First-principles data

- HgCd2STe2 [P3m1]: PBE volume per atom 32.9 Å^3/atom
- GaSe, sheet, -0.8% biaxial strain in its plane: GLLB-SC calculated bandgap energy 3.67 eV
- W2PtS4Se2 [Cm]: PBE+D3(BJ) volume per atom 19.3 Å^3/atom
- HfZrO4 (HZO) [Cmmm]: PBE0@PBE calculated bandgap energy 6.47 eV
- Zn3Cd2S3Se2 [R3m]: LDA cell length a 3.950 angstrom, c lattice constant 48.83 angstrom, calculated density 5.098 g/cm³, mean distance to the closest neighbouring atom 2.398 angstrom, minimum first-shell distance around Zn 2.285 angstrom, longest Zn bond length in the first coordination shell 2.420 angstrom
- Ga2TeSe [P-6m2], P-6m2 order with 30% unlike pairs: PBE+D3(BJ) relative energy vs. the P3m1 ordering with 40% heteroatomic pairs -0.580 meV atom⁻¹
- spinel LiTi2O4 [Fd-3m], +3% biaxial strain in the (001) plane: PBE calculated density 3.576 g/cm³, mean distance to the closest neighbouring atom 2.007 angstrom, minimum first-shell distance around O 2.000 angstrom, longest O bond length in the first coordination shell 2.051 angstrom, out-of-plane strain ε⊥ for the (001) orientation -2.919 %
- Co2NiSn2S2 [C2/m], -1% uniaxial strain along [001]: PBEsol longest S bond length in the first coordination shell 2.154 angstrom, ⟨ε⊥⟩ 0.283 %